BiTe in No. 123; optB86b-vdW; density of electronic states g(E) within roughly 0.4 eV on either side of the Fermi level: 0.508 states/eV per atom
perovskite ScVO$_3$; r2SCAN; calculated bandgap: 0.34 eV
MgAu$_2$Ga in No. 194; r2SCAN+rVV10; density of electronic states g(E) within roughly 0.2 eV on either side of the Fermi level: 0.206 states/eV per atom
WNb6 in I4/mmm; PET-OMat-S (machine-learned potential); lowest optical phonon frequency at Γ (imaginary shown as negative): 34.40 1/cm
BaRuPtO$_6$ in No. 163; r2SCAN; density of electronic states g(E) within roughly 0.4 eV on either side of the Fermi level: 0.313 states/eV per atom; DOS spin polarization near E$_F$: 81.19 %; maximum local spin moment: 1.514 μ_B; energy relative to the ordered P312 structure: 0.005 meV/atom
LiH$_3$NBr in No. 4; MACE-MPA-0+D3(BJ) (machine-learned potential); K$_0$: 18 GPa
VW$_7$ in No. 123; PBEsol; density of electronic states g(E) within roughly 0.2 eV on either side of the Fermi level: 0.382 states/eV per atom; polycrystalline shear modulus in the Voigt-Reuss-Hill approximation: 147.3 GPa; Young's modulus (Voigt–Reuss–Hill average): 381.5 GPa; elastic stiffness coefficient c$_{11}$: 496.5 GPa; elastic stiffness coefficient c$_{12}$: 235.4 GPa; elastic stiffness coefficient c$_{13}$: 197.3 GPa
InBiSe$_2$ in No. 160; r2SCAN+rVV10; mean atomic volume: 29.2 A^3/atom
WMn$_2$Al in No. 123, lattice parameters set to WMn$_2$In values; rSCAN; density of electronic states g(E) within roughly 0.2 eV on either side of the Fermi level: 0.547 states/eV per atom; mean carrier speed at the Fermi energy: 3.500 10⁵ m/s; DOS spin polarization near E$_F$: 40.10 %; maximum local spin moment: 3.456 μ_B
MoB$_4$ in No. 71; optB88-vdW; density of electronic states g(E) within roughly 0.2 eV on either side of the Fermi level: 0.087 states/eV per atom
Cs$_2$CrF$_5$ in No. 123; r2SCAN; mass density: 3.990 g/cm^3; mean NN distance: 2.208 Å; lattice constant a: 6.602 Å; unit cell dimension c: 3.942 Å; average nearest-neighbor distance at the 6-coordinate Cr site: 1.927 Å
K$_2$CP$_2$ in No. 12; PBEsol; hole effective mass (harmonic mean over directions): 1.233 m0
SbSeBr in No. 156, P3m1-ordered, unlike-pair fraction 12%; rev-vdW-DF2; mean atomic volume: 29.5 A^3/atom
TiSOCl$_6$ in No. 2, -1% (001) biaxial strain; LDA; calculated minimum vertical band gap: 2.292 eV
CaHF in Pmmn; GW (G₀W₀@PBE); strong-absorption edge at α = 10 × 10⁴ cm⁻¹: 6.624 eV; spectral reflectance at 589 nm: 5.236 %; refractive index at a wavelength of 589 nm: 1.593; optical extinction coefficient at a wavelength of 589 nm: 0.000; refractive index at a wavelength of 193 nm: 2.010; optical extinction coefficient at a wavelength of 193 nm: 0.084
BaWPO6 in P312; MACE-MPA-0 (machine-learned potential); polycrystalline shear modulus in the Voigt-Reuss-Hill approximation: 42.55 GPa; Young's modulus (Voigt–Reuss–Hill average): 112.2 GPa; elastic stiffness coefficient c$_{11}$: 228.8 GPa; elastic stiffness coefficient c$_{12}$: 123.4 GPa; elastic stiffness coefficient c$_{13}$: 49.83 GPa; elastic stiffness coefficient c$_{33}$: 115.2 GPa